First-principles data

RuAl3Cu2 (P4mm), at 1.5 GPa; DFT (PBE); DOS near E_F (about ±0.2 eV): 0.566 states/eV per atom
Nb2CGa MAX phase (P63/mmc); LAK; DOS near E_F (about ±0.2 eV): 0.409 states/eV per atom
Ni5IrFe2 (I4/mmm, No. 139); PBE+rVV10L; DOS near E_F (about ±0.2 eV): 0.868 states/eV per atom; spin polarisation near the Fermi level: -36.62 %; maximum local spin moment: 2.898 μB
1T-titanium diselenide, at 2 GPa; optB88-vdW; DOS near E_F (about ±0.2 eV): 0.287 states/eV per atom; average band velocity magnitude at E_F: 3.747 10⁵ m/s
PtCu (P63/mmc); DFT (PBEsol); DOS near E_F (about ±0.2 eV): 0.420 states/eV per atom; average band velocity magnitude at E_F: 7.242 10⁵ m/s
double perovskite MoTiSr2O6 (Fm-3m, No. 225), on the lattice of Sr2MnMoO6; PBEsol+U; DOS near E_F (about ±0.2 eV): 0.348 states/eV per atom
zinc-blende niobium nitride; r2SCAN meta-GGA; DOS near E_F (about ±0.2 eV): 0.701 states/eV per atom; average band velocity magnitude at E_F: 3.806 10⁵ m/s; energy per atom referenced to form 1 in space group P63/mmc: 229.9 meV atom⁻¹
MoSiC2 (P3m1), +1.6% biaxial strain in the (0001) plane; DFT-LDA; DOS near E_F (about ±0.2 eV): 0.306 states/eV per atom; average band velocity magnitude at E_F: 3.386 10⁵ m/s
RuCo3Ge2Si2 (Cm), -3% biaxial strain in the (001) plane; DFT (PBE); DOS near E_F (about ±0.2 eV): 0.602 states/eV per atom; strain-induced change in total energy: 20.91 meV atom⁻¹; mean biaxial stress (tension positive): -8.270 GPa
HfSiCSn (Pmm2, No. 25); DFT (PBE); DOS near E_F (about ±0.2 eV): 0.729 states/eV per atom; average band velocity magnitude at E_F: 3.213 10⁵ m/s
breithauptite (nickel antimonide) (P63/mmc, No. 194); PBEsol+SOC; DOS near E_F (about ±0.2 eV): 0.525 states/eV per atom; average band velocity magnitude at E_F: 5.859 10⁵ m/s
VSeTe (P-6m2, No. 187); DFT (PBE); DOS near E_F (about ±0.2 eV): 0.541 states/eV per atom; spin polarisation near the Fermi level: -35.76 %; maximum local spin moment: 1.149 μB